gaseous SiH3(nPr), name: propylsilane by ωB97X-D3(BJ) => r(Si-H) (center to ligand) 1.489 Å, r(Si-C) (center to ligand) 1.873 Å, minimum bond angle θ(C–Si–H) 110 degrees, largest ∠C–Si–H 111 degrees, H-Si-H bond angle 108 degrees
gaseous SiHI⁻, doublet, anion of: iodosilylene by ωB97X-D3(BJ) => Si–H distance 1.536 Å, Si–I distance 2.614 Å, angle subtended at Si by H and I 92 degrees
gas-phase oxidative addition IrCp(CO) + SiH2Cl2 → IrH(SiHCl2)Cp(CO) by ωB97X-D3(BJ) => d(Si–H) of the broken bond in the product 2.50 Å, Si-H Mayer BO (cleaved bond, product) 0.10, r_Ir–Si (new bond, product geometry) 2.30 Å, Mayer bond order of the new Ir-Si bond in the product 0.92, r_Ir–H (new bond, product geometry) 1.59 Å, Mayer bond order of the new Ir-H bond in the product 0.82
the gas-phase oxidative addition Rh(hfac)(CO) + SiH4 → RhH(SiH3)(hfac)(CO), hfac: hexafluoroacetylacetonate by ωB97X-D3(BJ) => d(Si–H) of the broken bond in the product 1.98 Å, Si-H Mayer BO (cleaved bond, product) 0.24, r_Rh–Si (new bond, product geometry) 2.30 Å, Mayer bond order of the new Rh-Si bond in the product 0.93, r_Rh–H (new bond, product geometry) 1.56 Å, Mayer bond order of the new Rh-H bond in the product 0.73